According to r2SCAN, Zn3Ag2Hf [P6/mmm, no. 191] (remark: metallic, and in good metals electrons carry most of the heat) has a K/G of 2.07, a longitudinal wave velocity of 4.49 km/s, a transverse acoustic velocity of 2.44 km/s, a mean acoustic wave velocity of 2.72 km/s, a Debye temperature (ΘD) of 318 K and a minimal lattice thermal conductivity (k_min) of 0.80 W/m·K. At the r2SCAN level, InRh4Sb3 [Pm, no. 6] (remark: metallic, and in good metals electrons carry most of the heat) shows a K/G of 2.19, a longitudinal wave velocity of 4.76 km/s, a transverse acoustic velocity of 2.54 km/s, a mean acoustic wave velocity of 2.83 km/s, a Debye temperature (ΘD) of 319 K and a minimal lattice thermal conductivity (k_min) of 0.78 W/m·K. At the r2SCAN level, CsPO2F2 [Pnma] shows a K/G of 2.38, a longitudinal wave velocity of 2.72 km/s, a transverse acoustic velocity of 1.41 km/s, a mean acoustic wave velocity of 1.58 km/s, a Debye temperature (ΘD) of 176 K and a minimal lattice thermal conductivity (k_min) of 0.43 W/m·K. At the r2SCAN level, Sc12Ni6Zn [Im-3] (remark: metallic, and in good metals electrons carry most of the heat) shows a K/G of 2.51, a longitudinal wave velocity of 5.23 km/s, a transverse acoustic velocity of 2.67 km/s, a mean acoustic wave velocity of 2.99 km/s, a Debye temperature (ΘD) of 334 K and a minimal lattice thermal conductivity (k_min) of 0.83 W/m·K.